First-principles data

Within r2SCAN-D4//ωB97X-D3(BJ), the gas-phase EI fragmentation AlCl3 + e⁻ → [AlCl2]⁺ + Cl + 2e⁻ (remark: not checked against measurements) is found to have a thermochemical onset at 0 K of 12.82 eV.

the gas-phase dissociative electron attachment e⁻ + Y(NH2) → Y + NH2⁻ was studied in CCSD(T)//ωB97X-D3(BJ) (remark: not checked against measurements; an atom's spin-orbit lowering may be too small), where its thermochemical onset at 0 K equals 3.64 eV.

the gas-phase dissociative ionization e⁻ + RuCl(OH) → Ru(OH) + Cl⁺ + 2 e⁻ was studied in PBE0-D3(BJ)//ωB97X-D3(BJ) (remark: not checked against measurements), where its thermochemical onset at 0 K equals 17.22 eV.

Within PBE0-D3(BJ)//ωB97X-D3(BJ), the gas-phase dissociative ionization e⁻ + Mo(MeCp)(CO)2(NO) → Mo(MeCp)(CO)(NO)⁺ + CO + 2 e⁻ (remark: not checked against measurements; the double hybrid and the other functionals disagree) is found to have a thermochemical onset at 0 K of 9.27 eV.

the gas-phase dissociative ionization e⁻ + Ta(NtBu)H2 → Ta(NtBu)H + H⁺ + 2 e⁻ was studied in r2SCAN-D4//ωB97X-D3(BJ) (remark: not checked against measurements; a ground state's spin is unsure; lacks the spin-orbit correction), where its thermochemical onset at 0 K equals 16.92 eV.

electron-impact ion-pair formation from gas-phase TeHF giving TeF⁺ and H⁻ was studied in ωB97M-V//ωB97X-D3(BJ) (remark: not checked against measurements), where its thermochemical onset at 0 K equals 11.01 eV.

Within ωB97M-V//ωB97X-D3(BJ), F atom loss from gaseous GeF4(thf) upon electron attachment to leave GeF3(thf)⁻ as weakly associated fragments (thf: tetrahydrofuran) (remark: not checked against measurements) is found to have a thermochemical onset at 0 K of 1.59 eV.

the gas-phase dissociative electron attachment e⁻ + AsH2(NEt2) → AsH(NEt2) + H⁻ was studied in ωB97M-V//ωB97X-D3(BJ) (remark: not checked against measurements), where its thermochemical onset at 0 K equals 2.03 eV.

the gas-phase EI fragmentation GaOBr + e⁻ → [GaO]⁺ + Br + 2e⁻ was studied in B2GP-PLYP-D3(BJ)//ωB97X-D3(BJ) (remark: not checked against measurements), where its thermochemical onset at 0 K equals 13.22 eV.

Within ωB97M-V//ωB97X-D3(BJ), the gas-phase dissociative ionization e⁻ + MoCp(NH2)2 → Mo(NH2)2 + Cp⁺ + 2 e⁻ (remark: not checked against measurements; a ground state's spin is unsure) is found to have a thermochemical onset at 0 K of 11.77 eV.

Within PBE0-D3(BJ)//ωB97X-D3(BJ), the gas-phase DI process e⁻ + MnH(CO)5 → 2e⁻ + MnH(CO)4⁺ + CO (remark: not checked against measurements; a ground state's spin is unsure) is found to have a thermochemical onset at 0 K of 10.00 eV.

the gas-phase dissociative ionization e⁻ + Hguan → CH3CHNHC(N(CH3)2)NCH(CH3)2⁺ + CH3 + 2 e⁻ (parent molecule: N,N'-diisopropyl-N'',N''-dimethylguanidine) was studied in ωB97M-V//ωB97X-D3(BJ), where its thermochemical onset at 0 K equals 8.96 eV.

Within B2GP-PLYP-D3(BJ)//ωB97X-D3(BJ), the SF4⁻ + O dissociation channel of electron attachment to an isolated SOF4 molecule (remark: not checked against measurements) is found to have a thermochemical onset at 0 K of 1.90 eV.

Within ωB97M-V//ωB97X-D3(BJ), the gas-phase ion-pair formation e⁻ + Ti(OiPr)3 → Ti(OiPr)2⁺ + OiPr⁻ + e⁻ (remark: not checked against measurements) is found to have a thermochemical onset at 0 K of 9.08 eV.

Within B2GP-PLYP-D3(BJ)//ωB97X-D3(BJ), the gas-phase dissociative ionization e⁻ + tBuOH → (CH3)2COH⁺ + CH3 + 2 e⁻ (parent molecule: tert-butanol) (remark: this method's mean absolute error is over its lab check's limit) is found to have a thermochemical onset at 0 K of 9.62 eV.

the IrHF⁻ + F dissociation channel of electron attachment to an isolated IrHF2 molecule was studied in CCSD(T)//ωB97X-D3(BJ) (remark: not checked against measurements), where its thermochemical onset at 0 K equals 2.12 eV.

Within PBE0-D3(BJ)//ωB97X-D3(BJ), the gas-phase dissociative ionization e⁻ + MoCl3I → MoCl2I + Cl⁺ + 2 e⁻ (remark: not checked against measurements) is found to have a thermochemical onset at 0 K of 16.45 eV.

the gas-phase dissociative electron attachment e⁻ + Zr(OtBu)2 → Zr(OtBu) + OtBu⁻ was studied in B2GP-PLYP-D3(BJ)//ωB97X-D3(BJ) (remark: not checked against measurements; spin-contaminated), where its thermochemical onset at 0 K equals 3.32 eV.

Within r2SCAN-D4//ωB97X-D3(BJ), the gas-phase dissociative ionization e⁻ + GeOF → GeO⁺ + F + 2 e⁻ (remark: not checked against measurements) is found to have a thermochemical onset at 0 K of 13.73 eV.

Within r2SCAN-D4//ωB97X-D3(BJ), the gas-phase dissociative electron attachment e⁻ + Ge(NHMe)4 → Ge(NHMe)3 + NHMe⁻ (remark: not checked against measurements) is found to have a thermochemical onset at 0 K of 2.78 eV.

the CF3CFCF⁻ + F dissociation channel of electron attachment to an isolated C3F6 molecule (parent molecule: hexafluoropropene) was studied in PBE0-D3(BJ)//ωB97X-D3(BJ) (remark: not checked against measurements), where its thermochemical onset at 0 K equals 2.78 eV.

Within ωB97M-V//ωB97X-D3(BJ), the ionizing collision of an electron with a free CFCl2Br molecule producing CFClBr + Cl⁺ + 2e is found to have a thermochemical onset at 0 K of 16.22 eV.

Within B2GP-PLYP-D3(BJ)//ωB97X-D3(BJ), dissociative electron capture by gaseous VOBr2 to give VOBr + Br⁻ (remark: not checked against measurements) is found to have a thermochemical onset at 0 K of 0.42 eV.

the gas-phase dissociative electron attachment e⁻ + SiH3(OPh) → SiH2(OPh) + H⁻ was studied in CCSD(T)//ωB97X-D3(BJ) (remark: not checked against measurements), where its thermochemical onset at 0 K equals 3.23 eV.

the gas-phase dissociative ionization e⁻ + AlMe2(O2CH) → AlMe(O2CH) + CH3⁺ + 2 e⁻ was studied in r2SCAN-D4//ωB97X-D3(BJ) (remark: not checked against measurements), where its thermochemical onset at 0 K equals 13.57 eV.

Within PBE0-D3(BJ)//ωB97X-D3(BJ), the gas-phase EI fragmentation SiH2FI + e⁻ → [SiH2F]⁺ + I + 2e⁻ (remark: not checked against measurements) is found to have a thermochemical onset at 0 K of 11.46 eV.

Within CCSD(T)//ωB97X-D3(BJ), dissociative electron capture by gaseous MoF3Cl2 to give MoF2Cl2 + F⁻ (remark: not checked against measurements; some of this molecule's thresholds have a large triples correction) is found to have a thermochemical onset at 0 K of 0.36 eV.

Within B2GP-PLYP-D3(BJ)//ωB97X-D3(BJ), the gas-phase dissociative ionization e⁻ + TiCpCl → TiCp + Cl⁺ + 2 e⁻ (remark: not checked against measurements; a ground state's spin is unsure) is found to have a thermochemical onset at 0 K of 18.38 eV.

the gas-phase dissociative ionization e⁻ + Ir(NO) → Ir⁺ + NO + 2 e⁻ was studied in PBE0-D3(BJ)//ωB97X-D3(BJ) (remark: not checked against measurements; includes a large, rough spin-orbit shift; a ground state's spin is unsure), where its thermochemical onset at 0 K equals 11.52 eV.

Within r2SCAN-D4//ωB97X-D3(BJ), the gas-phase dissociative ionization e⁻ + ZrCl3(NHMe) → ZrCl3 + NHMe⁺ (rearranged) + 2 e⁻ (remark: not checked against measurements) is found to have a thermochemical onset at 0 K of 10.07 eV.

the reaction Au(PH3)(g) + e⁻ → Au(g) + PH3⁺(g) + 2e⁻ was studied in PBE0-D3(BJ)//ωB97X-D3(BJ) (remark: not checked against measurements), where its thermochemical onset at 0 K equals 10.64 eV.

dissociative electron capture by gaseous AsBr3 to give AsBr2 + Br⁻ was studied in B2GP-PLYP-D3(BJ)//ωB97X-D3(BJ) (remark: not checked against measurements), where its thermochemical onset at 0 K equals -0.71 eV.